optPBE-vdW predicts that tetragonal Hf3Te2 (No. 139) has a density of states within about 0.4 eV of the Fermi level of 0.623 states/eV per atom. vdW-DF-cx gives tetragonal AlRh4La2Ge3 (No. 115) a density of states within about 0.4 eV of the Fermi level of 0.648 states/eV per atom.